DFT results

When a free-standing (001) film of 10 cation layers cut from rutile (P42/mnm) GeO2 (2×2 cell, with 4 H2O taken up on each face per 78 Å² cell) is calculated with r²SCAN+rVV10 (remark: not checked against measurements; sensitive to the arrangement of H; the k-mesh can miss a band edge), the mean ionization potential (IP) of the top and bottom surfaces is 6.46 eV, the χ (mean of both faces) is 3.72 eV and the calculated electronic band gap (counting any surface states) is 2.74 eV.

We ran one-shot HSE06 on r²SCAN+rVV10 orbitals and geometries on a freestanding (110)-oriented rutile TiO2 (P42/mnm) film 6 cation layers thick (Al-doped on Ti sites in a 2×1 cell, 2 Al and 1 O vacancy per 38 Å² cell, bare, dopants in the outermost cation layer) (remark: not checked against measurements; the k-mesh can miss a band edge) and found that its ionization energy (IE) on the side nearer the dopant atoms is 7.91 eV and its far-side ionization potential (IP) is 8.31 eV.

We ran r²SCAN+rVV10 on a slab model of the antipolar orthorhombic Pbca HfO2 (001) surface (free-standing, 6 cation layers) (indexed on a 10.0 × 5.2 × 5.0 Å cell, bare, doped with 2 N for O and 1 O vacancy per 52 Å² cell, dopants in the outermost cation layer) (remark: not checked against measurements; the k-mesh can miss a band edge) and found that its ionization energy (IE) on the side nearer the dopant atoms is 5.90 eV, its far-side ionization potential (IP) is 6.96 eV, its electron affinity (EA) at the face closest to the dopants is 2.37 eV, its χ (surface far from the dopants) is 3.43 eV and its calculated electronic band gap (counting any surface states) is 3.53 eV.

When an isolated slab with 6 metal-atom layers built from bulk P21/c ZrO2 in the (001) orientation (dopants in the second cation layer: 2 La for Zr and 1 O vacancy in a bare 2×1 cell of 54 Å²) is calculated with r²SCAN+rVV10 (remark: not checked against measurements; includes a lasting rearrangement of the host; the k-mesh can miss a band edge), the ionization energy (IE) on the side nearer the dopant atoms is 7.60 eV, the far-side ionization potential (IP) is 8.12 eV, the electron affinity (EA) at the face closest to the dopants is 3.47 eV, the χ (surface far from the dopants) is 3.99 eV and the calculated electronic band gap (counting any surface states) is 4.13 eV.

When the 7-cation-layer α-Al2O3(0001) slab (corundum, R-3c) in vacuum (hkl referred to a 4.8×4.8×13.0 Å cell, p(2×2) surface cell, clean surfaces, 2 Mg substituting Al and 1 O vacancy per 78 Å², dopants in cation layer 2) is calculated with one-shot HSE06 on r²SCAN+rVV10 orbitals and geometries (remark: not checked against measurements; the k-mesh can miss a band edge), the ionization energy (IE) on the side nearer the dopant atoms is 7.37 eV, the far-side ionization potential (IP) is 7.48 eV, the electron affinity (EA) at the face closest to the dopants is 1.88 eV, the χ (surface far from the dopants) is 1.99 eV and the calculated electronic band gap (counting any surface states) is 5.49 eV.

We ran r²SCAN+rVV10 on an isolated slab with 6 metal-atom layers built from bulk P21/c ZrO2 in the (-111) orientation (bare surfaces, 1 Hf at Zr sites per 44 Å² cell, dopants in the cation layer just below the surface) (remark: not checked against measurements; the k-mesh can miss a band edge) and found that its ionization energy (IE) on the side nearer the dopant atoms is 6.86 eV, its far-side ionization potential (IP) is 6.84 eV, its electron affinity (EA) at the face closest to the dopants is 2.96 eV, its χ (surface far from the dopants) is 2.94 eV and its calculated electronic band gap (counting any surface states) is 3.90 eV.

When an unsupported w-AlN(10-10) film (P6_3mc, 6 cation layers) (p(3×2), clean surfaces, 1 Sc on Al sites per 92 Å², dopants in the central layers) is calculated with r²SCAN+rVV10 (remark: not checked against measurements; the k-mesh can miss a band edge), the IP (surface with the higher vacuum level) is 5.85 eV, the lower of the two faces' vacuum levels minus the valence band edge energy is 5.82 eV, the electron affinity (E_vac − E_C), higher-E_vac face is 2.65 eV, the depth of the conduction band minimum below the lower of the two surface vacuum levels is 2.62 eV and the calculated electronic band gap (counting any surface states) is 3.20 eV.

When a freestanding (100)-oriented ZrO2 thin film 6 cation layers thick, cut from the ferroelectric orthorhombic Pca2_1 phase (polar axis c, 1×2 cell, bare, 1 Ba for Zr and 1 O vacancy per 51 Å² cell, dopants in the middle layers) is calculated with r²SCAN+rVV10 (remark: not checked against measurements; the k-mesh can miss a band edge), the IP (surface with the higher vacuum level) is 7.57 eV, the lower of the two faces' vacuum levels minus the valence band edge energy is 6.75 eV, the electron affinity (E_vac − E_C), higher-E_vac face is 4.30 eV, the depth of the conduction band minimum below the lower of the two surface vacuum levels is 3.47 eV and the calculated electronic band gap (counting any surface states) is 3.28 eV.